1. monoclinic Sr3CaSn2O8 in Pm: vdW-DF3-opt1 ΔH_mix relative to Ca2SnO4 (Pbam) and Sr2SnO4 (Pbam) 6.543 meV atom⁻¹